When decohesion at a (111) layer of indium atoms substituting for copper in Cu in Fm-3m, #225 (Γ_In = 18.09 nm⁻² (1 per primitive 2D cell), cell charge q = 0, cleaved between atomic planes spaced by 2.06 Å) is calculated with PBEsol on rescaled r2SCAN geometries (remark: the same calculation in r2SCAN missed its lab check), the change in relaxed work of separation per In atom (bulk-to-surface segregation energy, negative if embrittling) is -0.65 eV and the relative change in relaxed cleavage energy compared with the pristine crystal is -57.9 %.